{"compound": "monoclinic O2Zr", "system": "defect pair of C replacing O and Sr replacing Zr, charge +1, spin 1/2, on the O site with 3 Zr at a mean 2.09 Å, about C1 symmetry, nucleus: Zr with 7 O at 2.02 to 2.42 Å and 1 C at 2.77 Å, 2.77 Å from the atom with the most spin", "method": "DD-PBE0 on HSE06 geometries", "remark": "this charge is never the stable one", "quadrupolar coupling constant of ⁹¹Zr [MHz]": -37.8, "N↑ − N↓ in the atom's Voronoi cell [electrons]": 0.034}